First-principles data

SG4 predicts that a neutral missing vanadium atom (site 2 of 5) in Al3 Mn1 V12 (space group Pmmm, no. 47) (32 atoms/cell) has a DOS near EF (about ±0.4 eV) of 1.111 states/eV per atom.

PBEsol+DMFT predicts that a neutral missing Cu atom in Cu3 O12 Ti4 (space group Im-3, no. 204) (38 atoms/cell) has a maximum long-time d-shell magnetic moment in the paramagnetic phase of 0.030 Bohr magnetons and a largest instantaneous d-shell magnetic moment of 0.815 Bohr magnetons.

r2SCAN+rVV10 gives Se at the Ge position in orthorhombic copper metagermanate (12.5% Se doping) (remark: not the ground state) a M_tot per cell of 8 Bohr magnetons and a largest on-site spin moment of 0.715 Bohr magnetons.

r²SCAN predicts that Zr at the Cd position in ilmenite cadmium metastannate (1 in every 8 substituted) has a unit-cell parameter a of 5.532 Å, a c-axis lattice parameter of 15.03 Å, a mean dopant-site bond length (CN = 6) of 2.161 Å and a change in average atomic volume of 1.276 %.

r²SCAN predicts that a (010) film of GdSi (about 8 Å thick, with Zr for the outermost Gd) has a DOS near EF (about ±0.2 eV) of 0.451 states/eV per atom, a spin polarisation in the vicinity of the Fermi level of 8.45 % and a largest on-site spin moment of 7.144 Bohr magnetons.

TASK predicts that the (11-20) surface plane of In2 N3 Sc1 (space group P3m1, no. 156) (5.2 Å thin film) has an ionization energy of 4.4 eV.

PBEsol+U predicts that a thin film exposing the (001) face of Mg1 Se3 Y2 (slab thickness of about 9 Å, indexed in the ordered cell, Y atoms nearest the surface replaced with Sc) has a DOS near EF (about ±0.2 eV) of 0.637 states/eV per atom.

r²SCAN predicts that a neutral Se vacancy (next to 2 Sb and 1 Ti) in a sheet of TiSbSe4 (36-atom cell, from the pure elements) has an E_f of 0.4 eV.

PET-MAD-S 1.6 (machine-learned potential) gives Mo5 Nb2 Ti1 (space group I4/mmm, no. 139) a formation energy per atom of -0.1 eV per atom.

r2SCAN+rVV10 gives Tl at the Cd position in As4 Cd1 Si2 Zn1 (space group I-4, no. 82) (1 in every 5 substituted) a calculated widest band gap in the vicinity of the Fermi level of 1.118 eV and a calculated energy separation between the highest filled and lowest empty states of 0.000 eV.

r2SCAN+rVV10 gives neutral interstitial C in tricopper silicide (space group C2/m, no. 12) (Cu-rich environment, 32 atoms per supercell) (remark: doubtful: it includes the strain energy of another functional's geometry) an E_f of 2.8 eV.

HSE gives In at the Ge position (site 7 of 9) in ordered Sn0.25Ge0.5625Si0.1875 (space group P1, no. 1) (1 in every 18 substituted) (remark: doubtful) an energy of substitution of 0.7 eV.